crystal	symmetry	case	functional	remark	result	experiment
V2O5	Cc	-	HSE	-	calculated widest gap near the Fermi level 2.974 eV; calculated gap between filled and empty levels 2.974 eV	V2O5 (Pmmn): band gap = 2.2 eV
MnAl2Si	P63/mmc, #194	Zn_Al, 1/16 substitution	mBEEF	doubtful: it includes the strain energy of another functional's geometry	substitution energy 0.53 eV	-
HgZn2S2Se	R3m, #160	(11-20) face, t_film = 5.9 Å	HISS	-	calculated smallest direct gap 3.038 eV	-
Rb2Ag2SeTe	P-6m2	Pt substituting for Ag (next to 3 Te), 1 in 8	HSE	doubtful	net spin moment of the cell 0.000 μB; largest spin moment on one atom 0.000 μB	-